Within HSE06 on r2SCAN geometries, a Ga atom (bonded to 4 O; 2.82 Å from the defect) at an O vacancy (charge 0; the missing O was bonded to 1 In, 2 Ga and 1 Zn; nearest metals In at 1.6 Å, Zn at 2.0 Å, Ga at 2.3 Å, Ga at 2.5 Å and Ga at 2.8 Å) in amorphous InGaZnO4 (remark: such values missed their lab check; a learned potential made the glass) is found to have a ⁷¹Ga quadrupolar coupling constant C_Q of 13.7 MHz.